Task: estimate the PBEsol result for CdScPdNi (F4̄3m, no. 216).
Answer: density of states within about 0.2 eV of the Fermi level 0.650 states/eV per atom, mean Fermi velocity 5.306 10⁵ m/s, shear modulus (Hill average) 25.17 GPa, Young's modulus (Hill average) 70.94 GPa, elastic constant C11 136.8 GPa and elastic constant C12 126.9 GPa